Computed values

In₇As₅Sb₂ (space group No. 119) / DFT-HSE06 / calculated HOMO-LUMO gap 0.156 eV
MgLa₂VO₆ (space group No. 148) / DFT-HSE06 / calculated HOMO-LUMO gap 2.795 eV / highest spin magnetic moment among all atomic sites 0.942 μB
HfZrS2Te2, neutral Te vacancy (next to 2 Hf and 1 Zr) in a sheet, 36-atom cell / DFT-PBEsol / calculated HOMO-LUMO gap 0.000 eV
CdGa4Bi4S (space group Cm) / HISS / calculated HOMO-LUMO gap 0.046 eV
Hf₅RuZn₄ (space group No. 123), Hf-site Zr (site 1 of 3), on 1 of 20 sublattice sites / WC / calculated HOMO-LUMO gap 0.000 eV
Cs₇Fe₄F₁₅ (space group No. 14), Fe-site Ga (site 1 of 2), on 1 of 8 sublattice sites / DFT-HSE06 / calculated HOMO-LUMO gap 0.304 eV / net spin magnetic moment per cell 27 μB / highest spin magnetic moment among all atomic sites 3.623 μB
La₅Ru₃Ga₂ (space group No. 199), neutral antisite Ru on the La sublattice (4-fold site), 40-atom supercell / DFT-HSE06 / calculated HOMO-LUMO gap 0.000 eV
Ge2Si (space group Pmm2), P substituting for Si (site 1 of 4), 1 in 16 / GFN1-xTB (tight binding) / calculated HOMO-LUMO gap 0.000 eV
Fr2CdTe2 (space group Ibam), Sb substituting for Te, 1 in 12 / r2SCAN+rVV10 / calculated HOMO-LUMO gap 0.666 eV
Zr₄Sn₈S₁₁ClSe₁₂ (space group No. 156) / DFT (LDA) / calculated HOMO-LUMO gap 0.000 eV
Ag2CdSnS2Se2 (space group Fmm2) / DFT (LDA) (remark: doubtful: the k-points may have missed a band edge, or a crossing of bands) / calculated HOMO-LUMO gap 0.017 eV
Mg₂TeCl₂ (space group No. 166), Te-site Bi, on 1 of 7 sublattice sites / sX-LDA / calculated HOMO-LUMO gap 0.000 eV